First-principles data

crystal	symmetry	case	method	remark	result
Na6AsPS8	#6	-	PBEsol	doubtful	reciprocal of the direction-averaged inverse hole effective mass 3.941 m0
KBa2BiO5	#71	-	r2SCAN+rVV10	doubtful	reciprocal of the direction-averaged inverse hole effective mass 3.392 m0
Ta3NbO6	P-1	-	PBEsol	-	reciprocal of the direction-averaged inverse hole effective mass 2.583 m0; mixing energy relative to Nb2O3 and Ta2O3 in the R-3 structure -14.94 meV per atom
RbSnCl3	#11	-	vdW-DF3-opt2	doubtful	reciprocal of the direction-averaged inverse hole effective mass 1.003 m0
MgCdZnTe3	#8	-	r2SCAN+SOC	-	reciprocal of the direction-averaged inverse hole effective mass 0.259 m0
In2Se2S3	#12	-	LDA	-	reciprocal of the direction-averaged inverse hole effective mass 0.344 m0
K3RbCu2Au2Cl4Br8	P-4m2	-	r2SCAN	-	reciprocal of the direction-averaged inverse hole effective mass 0.242 m0
Sn2PtS6	#12	-	optB88-vdW	-	reciprocal of the direction-averaged inverse hole effective mass 0.644 m0
Ga3AlBAs5	#44	-	r2SCAN+D3(BJ)	-	reciprocal of the direction-averaged inverse hole effective mass 0.174 m0
ScOCl	#59	atomically thin sheet, 2 layers	HSE06+D3	doubtful	reciprocal of the direction-averaged inverse hole effective mass 0.748 m0
MgInSiN3	#9	-	LDA	-	reciprocal of the direction-averaged inverse hole effective mass 1.097 m0
Cs2Ag2TiTe4	P2	-	PBEsol	-	reciprocal of the direction-averaged inverse hole effective mass 0.658 m0